First-principles data

GGA-PBE run on rhombohedral In3GaAs2Sb2 (#160), +0.5% strain applied along the [11-20] axis finished: strain energy Es = 0.110 meV atom⁻¹, applied uniaxial stress (σ > 0 for tension) = 0.267 GPa